Simulation summary

Task: estimate the B2GP-PLYP-D3(BJ)//ωB97X-D3(BJ) result for the gas-phase dissociative ionization e⁻ + Ti(NEtMe)2 → Ti(NEtMe)⁺ (rearranged) + NEtMe + 2 e⁻ (remark: not checked against measurements).
Answer: minimum energy thermochemically required for the reaction at 0 K 9.24 eV

Task: estimate the vdW-DF2 result for WF6 adsorbed on bare Rh(111) (coverage 1.01 per nm², intact) (remark: the same calculation in r2SCAN+rVV10 missed its lab check).
Answer: E_slab+ads − E_slab − E_ads,free 0.09 eV

Q: What does PBEsol on r2SCAN geometries give for amorphous TiSi with one Ti atom replaced by Cu (averaged over sites) (remark: not checked against measurements; a learned potential made the glass; other atoms move most in some hops; some hops differ from the host atom's; sites were chosen for an easy hop of the host's atom)?
A: The Q − Q_self for the vacancy hop, with Ti as the self-diffusing atom (barrier difference less binding) is -0.62 eV.

Task: estimate the B2GP-PLYP-D3(BJ)//ωB97X-D3(BJ) result for the gas-phase dissociative ionization e⁻ + CF3CH=CHF → CF3CCHF⁺ (rearranged) + H + 2 e⁻ (parent molecule: (E)-1,3,3,3-tetrafluoropropene) (remark: this method's mean absolute error is over its lab check's limit).
Answer: minimum energy thermochemically required for the reaction at 0 K 12.65 eV

Task: estimate the r2SCAN meta-GGA result for an O atom (neighbours In at 2.09 Å (which has 4 O), In at 2.20 Å (6 O), In at 2.28 Å (5 O), In at 2.33 Å (6 O); 3.49 Å from the defect) at an O vacancy (charge +1; the missing O was bonded to 1 In, 1 Ga and 1 Zn; nearest metals Ga at 1.7 Å, In at 2.2 Å, Zn at 3.0 Å, Zn at 3.4 Å and Zn at 3.8 Å) in a-InGaZnO4 (low density, 5.24 g/cc) (remark: not checked against measurements; a learned potential made the glass; this form is never the stable one in HSE06).
Answer: isotropic component of the ¹⁷O hyperfine tensor -22.0 MHz, oxygen-17 principal hyperfine parameter A of smallest magnitude -10.9 MHz, oxygen-17 principal hyperfine parameter A of intermediate magnitude -11.0 MHz and largest-magnitude ¹⁷O A-tensor principal component -44.0 MHz

Task: estimate the ωB97M-V/SMD//B3LYP-D4 with no outer waters result for Zr(HPO4)(OH)2(H2O)3 + H3PO4 = Zr(HPO4)(H2PO4)(OH)(H2O)4 (aqueous) (ligand, in any protonation state: phosphate) (remark: not checked against measurements, and ωB97M-V/SMD's mean absolute error on binding constants is 8.1 log units).
Answer: log_10 K (25 °C) 7.1 and Δ_rG° at 25 °C -40.3 kJ/mol

Task: estimate the HSE06 hybrid DFT result for the point defect Ni_i in GeAsSe in Pnna, no. 52 (atoms exchanged with reservoirs of the pure elements) (remark: a lower state may be missing; a hybrid suits this metal reservoir poorly; not checked against measurements).
Answer: formation energy for E_F in the middle of the band gap 0.32 eV, most stable charge state with the Fermi level at midgap 1 e, formation energy in the +2 charge state with the Fermi level at the valence band maximum -1.03 eV, formation energy in the +1 charge state with the Fermi level at the valence band maximum -0.83 eV and formation energy in the 0 charge state with the Fermi level at the valence band maximum 0.65 eV

Task: estimate the r2SCAN ΔSCF on r2SCAN+rVV10 geometries result for a surface Ir atom (bonded to 9 Ir, and to Al of the adsorbate; 1.2 Å below the adsorbate-free surface's top heavy atom) beside reacted AlMe2(OiPr) (split into C4H10AlO (on Ir and O) and CH3 (on O)) on Ir(111) with one fcc-bound O atom per four top-layer Ir atoms (2×2 periodicity) (surface coverage 0.98 nm⁻²) (remark: its lab check passed, but had no case like this; other products may be lower).
Answer: Ir 4f7/2 core-level binding energy (CLBE, Fermi-level reference, aligned to one measured peak) 60.10 eV, XPS chemical shift of Ir 4f7/2 from the substrate component -0.71 eV, initial-state contribution to the substrate-referenced iridium 4f7/2 binding-energy shift -0.82 eV and final-state (screening) contribution to the Ir 4f7/2 binding energy shift from the substrate line 0.11 eV

Q: What does HSE06 on r2SCAN geometries give for a Zn atom (bonded to 4 O; 3.20 Å from the defect) at interstitial H (charge +1; as a hydroxyl; nearest metals Zn at 2.5 Å, Zn at 2.6 Å, In at 2.8 Å, Zn at 2.9 Å and Zn at 3.0 Å) in amorphous mixed oxide of indium, gallium and zinc in the atomic proportions 2:1:2 (remark: such values missed their lab check; a learned potential made the glass)?
A: The QCC C_Q for Zn-67 is 20.4 MHz.

Q: What does scalar-relativistic LDA give for the Ar + Tl system (two neutral atoms in free space) (ΔE = E_pair − ΣE_atom, lowest electronic state identified) (remark: not checked against measurements)?
A: The pair potential V(r) at r = 0.7 Å is 688.1 eV, the pair potential V(r) at r = 0.8 Å is 416.1 eV and the pair potential V(r) at r = 0.9 Å is 260.7 eV.

Task: estimate the HSE06-D3//r2SCAN+rVV10 result for adsorbed PH3 on a fluorinated monoclinic ZrO2 (-111) surface carrying 18.0 F atoms per nm² (adsorbed as the whole molecule, 0.75 per square nanometre) (remark: not checked against measurements; the surface is metastable, as it has a lower form; a bond of the surface opens).
Answer: E_slab+ads − E_slab − E_ads,free -0.81 eV

Task: estimate the RPBE//r2SCAN+rVV10 result for the reaction NH3(g) → N(surface) + 3/2 H2(g) on N/Ge(100), coverage 3.1 N nm⁻², adsorbed on the clean p(2×2) buckled-dimer reconstruction (periodic surface cell, 1.28 nm² in area) (remark: r2SCAN+rVV10 missed its lab check on metals; a rebuilt layer, which a real surface needn't reach).
Answer: mean differential reaction energy over the range from zero to this coverage 1.29 eV